{"formula": "cyclo[CH2CH2CH2CH2CHCH] adsorbed on Ir(100)", "xc": "RPBE//rev-vdW-DF2", "remark": "the same calculation in rev-vdW-DF2 missed its lab check", "adsorption energy (negative if bound) [eV]": -0.33, "formation energy (against CH4(g) and H2(g)) [eV]": 5.69}
{"formula": "N2O* on Ru(0001) bearing 3.1 pre-adsorbed N,N′-dimethylacetamidinate (Me-amd) ligands per nm²", "case": "1.59 nm² cell, Me-amd: N,N'-dimethylacetamidinate", "xc": "RPBE//rev-vdW-DF2", "remark": "the same calculation in rev-vdW-DF2 missed its lab check on clean surfaces", "adsorption energy (negative if bound) [eV]": 0.44}
{"formula": "MoBr4 adsorbed on Mo(110) with a precoverage of 10.7 NH nm⁻²", "case": "supercell area of 1.12 nm²", "xc": "RPBE//rev-vdW-DF2", "remark": "the same calculation in rev-vdW-DF2 missed its lab check on clean surfaces; an adsorbed state may be short-lived", "adsorption energy (negative if bound) [eV]": -0.72}
{"formula": "isopropyl alcohol (IPA) on a clean Cu(100) surface", "case": "intact molecule, surface coverage 0.99 nm^-2", "xc": "vdW-DF2", "remark": "the same calculation in r2SCAN+rVV10 missed its lab check", "adsorption energy (negative if bound) [eV]": -0.48}
{"formula": "AlH3(N(CH3)3) adsorbed on Al/Ni-terminated NiAl(110) precovered with 3.2 PF3 per nm²", "case": "0.94 nm² cell", "xc": "rev-vdW-DF2", "remark": "this method missed its lab check on clean surfaces", "adsorption energy (negative if bound) [eV]": -2.07, "change in adsorption energy from the clean surface (positive if weaker) [eV]": -0.13}
{"formula": "SiMe3Cl adsorbed on hydroxylated monoclinic ZrO2(001), with 7.5 bridging OH per nm²", "case": "coverage 0.93 per nm², intact", "xc": "rev-vdW-DF2//r2SCAN+rVV10", "remark": "not checked against measurements; at best metastable, as a reacted form is lower in r2SCAN+rVV10", "adsorption energy (negative if bound) [eV]": -0.54}
{"formula": "SiF2I2 on the Ni/Si-terminated NiSi(010) surface (b < a < c setting)", "xc": "RPBE//rev-vdW-DF2", "remark": "the same calculation in rev-vdW-DF2 missed its lab check", "adsorption energy (negative if bound) [eV]": 0.38, "formation energy (against HF(g), SiH4(g), HI(g) and H2(g)) [eV]": -2.99}
{"formula": "dicobalt hexacarbonyl tert-butylacetylene adsorbed on α-cristobalite SiO2(101) with 4.9 F per nm²", "case": "intact molecule, surface coverage 0.61 nm^-2", "xc": "RPBE-D3//r2SCAN+rVV10", "remark": "not checked against measurements", "adsorption energy (negative if bound) [eV]": -0.62}
{"formula": "HBr adsorbate on chlorinated α-Al2O3(0001) with σ(terminal Cl) = 5.1 nm⁻² and σ(bridging OH) = 5.1 nm⁻²", "case": "intact molecule, surface coverage 0.73 nm^-2", "xc": "ωB97M-V//r2SCAN+rVV10", "remark": "not checked against measurements", "adsorption energy (negative if bound) [eV]": -0.13}
{"formula": "CH3Br on the Si-terminated ZrSi2(021) surface (axes c < a < b)", "xc": "optB88-vdW//rev-vdW-DF2", "remark": "the same calculation in rev-vdW-DF2 missed its lab check", "adsorption energy (negative if bound) [eV]": -0.61, "formation energy (against CH4(g), HBr(g) and H2(g)) [eV]": 0.12}
{"formula": "Si(OEt)4 adsorbed on Si(111), with one Cl on each top Si atom", "case": "intact molecule, surface coverage 0.87 nm^-2", "xc": "RPBE-D3//r2SCAN+rVV10", "remark": "not checked against measurements", "adsorption energy (negative if bound) [eV]": -0.59}
{"formula": "Co(Me-amd)2 adsorbed on Si-terminated CoSi2(111) precovered with 2.7 N(CH3)2 per nm²", "case": "1.49 nm² cell, Me-amd: N,N'-dimethylacetamidinate", "xc": "optB88-vdW//rev-vdW-DF2", "remark": "the same calculation in rev-vdW-DF2 missed its lab check on clean surfaces; an adsorbed state may be short-lived", "adsorption energy (negative if bound) [eV]": -3.19, "change in adsorption energy from the clean surface (positive if weaker) [eV]": 0.90}